First-principles data

[HSE06] ScCd₃AlO₆ [R3m], at 8 GPa: cell volume per atom = 12.7 A^3/atom